Simulation summary

Formula, Space group, Case, Functional, Result
Zr2Si2TeSe, P4mm, -, DFT (LDA), electronic density of states near the Fermi level (within about 0.2 eV) 0.093 states/eV per atom
BaSrPtGa, R3m, pressure: 2 GPa, DFT (LDA), electronic density of states near the Fermi level (within about 0.2 eV) 0.910 states/eV per atom; mean Fermi velocity ⟨v_F⟩ 3.014 10⁵ m/s
SrCa2Ga4, Immm, "+3.6% (001) biaxial strain, out-of-plane dimension fixed", DFT-HSE06, electronic density of states near the Fermi level (within about 0.2 eV) 0.410 states/eV per atom; strain-induced change in total energy 20.63 meV per atom; average in-plane stress (σ_xx + σ_yy)/2 (tensile > 0) 3.139 GPa
YCoIn5, P4/mmm, -, AM05, electronic density of states near the Fermi level (within about 0.2 eV) 0.351 states/eV per atom
BaPd2Sn, R-3m, -, WC, electronic density of states near the Fermi level (within about 0.2 eV) 0.614 states/eV per atom; mean Fermi velocity ⟨v_F⟩ 5.848 10⁵ m/s
In3GaS4Te2, Cm, -, PBEsol+D3(BJ), electronic density of states near the Fermi level (within about 0.2 eV) 0.086 states/eV per atom
AgCo4Sn, F-43m, -, DFT (LDA), electronic density of states near the Fermi level (within about 0.2 eV) 1.582 states/eV per atom; spin polarization around the Fermi energy -63.57 %; maximum local spin moment 1.417 μ_B
CaLa2Ga3, P4/mmm, +2.4% strain applied along the [001] axis, DFT-PBEsol, electronic density of states near the Fermi level (within about 0.2 eV) 0.799 states/eV per atom; uniaxial stress σ (positive in tension) 0.710 GPa
W2AlC, P6_3/mmc, -, optB88-vdW, electronic density of states near the Fermi level (within about 0.2 eV) 0.666 states/eV per atom
CaZnIn, I4/mmm, -, r2SCAN+SOC, electronic density of states near the Fermi level (within about 0.2 eV) 0.421 states/eV per atom
Ti2WRh3, P4/mmm, -, DFT-PBEsol, electronic density of states near the Fermi level (within about 0.2 eV) 0.890 states/eV per atom; modulus of rigidity (Hill average) 82.46 GPa; Young's modulus E in the Hill approximation 222.3 GPa; second-order elastic constant C11 400.5 GPa; second-order elastic constant C12 134.6 GPa; second-order elastic constant C13 191.9 GPa
NiAl3, C2/m, -1% uniaxial strain along [100], r2SCAN+rVV10, electronic density of states near the Fermi level (within about 0.2 eV) 0.451 states/eV per atom; mean Fermi velocity ⟨v_F⟩ 6.623 10⁵ m/s
WSTe, P-3m1, cell parameters taken from HfSTe, DFT-HSE06, electronic density of states near the Fermi level (within about 0.2 eV) 0.404 states/eV per atom
W2Ti2CuAl3, P4mm, -, DFT-r2SCAN, electronic density of states near the Fermi level (within about 0.2 eV) 0.827 states/eV per atom
MgAgInAl, Cm, on the lattice of MgAgInGa, DFT-PBEsol, electronic density of states near the Fermi level (within about 0.2 eV) 0.270 states/eV per atom; mean Fermi velocity ⟨v_F⟩ 10.07 10⁵ m/s; Drude plasma energy ħω_p averaged over directions 6.335 eV; mean ρ_0 × λ over crystal directions 13.67 10⁻¹⁶ Ω m²
SrAuIn2Ge, I4mm, -, DFT (LDA), electronic density of states near the Fermi level (within about 0.2 eV) 0.245 states/eV per atom
Ti4CuC2Sb, P-6m2, -, LAK, electronic density of states near the Fermi level (within about 0.2 eV) 0.637 states/eV per atom
TaVCo2Sb2, P-4m2, -, optB86b-vdW, electronic density of states near the Fermi level (within about 0.2 eV) 0.852 states/eV per atom; spin polarization around the Fermi energy 90.78 %; maximum local spin moment 1.757 μ_B
hexagonal Sb2Te, -, -1.6% strain applied along the [1-100] axis, r2SCAN+D3(BJ), electronic density of states near the Fermi level (within about 0.2 eV) 0.075 states/eV per atom; strain-induced change in total energy 1.262 meV per atom; uniaxial stress σ (positive in tension) -0.770 GPa
IrPt, P4/nmm, cell parameters taken from FePt, PBEsol+SOC, electronic density of states near the Fermi level (within about 0.2 eV) 1.029 states/eV per atom
Mg3Ca, Pm-3m, -, WC, electronic density of states near the Fermi level (within about 0.2 eV) 0.619 states/eV per atom; mean Fermi velocity ⟨v_F⟩ 7.221 10⁵ m/s
MgY2ScN, P4/mmm, -, DFT (LDA), electronic density of states near the Fermi level (within about 0.2 eV) 0.744 states/eV per atom
ditantalum silicide, P-3m1, -, DFT-PBEsol, electronic density of states near the Fermi level (within about 0.2 eV) 0.425 states/eV per atom; mean Fermi velocity ⟨v_F⟩ 5.003 10⁵ m/s
Y3ScC2Se2, P3m1, -, WC, electronic density of states near the Fermi level (within about 0.2 eV) 0.068 states/eV per atom
KInSi, P-6m2, cell parameters taken from KGaSi, r2SCAN+D3(BJ), electronic density of states near the Fermi level (within about 0.2 eV) 0.160 states/eV per atom; mean Fermi velocity ⟨v_F⟩ 3.352 10⁵ m/s
Nb3Co2Cu, P-3m1, -, MS1, electronic density of states near the Fermi level (within about 0.2 eV) 0.814 states/eV per atom
Zn5Se4Te, C2/m, -, rev-vdW-DF2, electronic density of states near the Fermi level (within about 0.2 eV) 0.203 states/eV per atom
InGa2NSb2, Cm, -, rev-vdW-DF2, electronic density of states near the Fermi level (within about 0.2 eV) 0.158 states/eV per atom
Ta2V2GeSi, P4mm, -, r2SCAN+SOC, electronic density of states near the Fermi level (within about 0.2 eV) 0.509 states/eV per atom
VO, P4/nmm, +1.5% shear strain between [100] and [001], r2SCAN-L, electronic density of states near the Fermi level (within about 0.2 eV) 0.711 states/eV per atom; mean Fermi velocity ⟨v_F⟩ 3.503 10⁵ m/s; strain-induced change in total energy -0.227 meV per atom; σ_shear -0.197 GPa
W2Re, Cmmm, -, DFT-HSE06, electronic density of states near the Fermi level (within about 0.2 eV) 0.552 states/eV per atom
scandium monoselenide, P6_3/mmc, cell parameters taken from ScTe, DFT (LDA), electronic density of states near the Fermi level (within about 0.2 eV) 0.857 states/eV per atom; mean Fermi velocity ⟨v_F⟩ 3.005 10⁵ m/s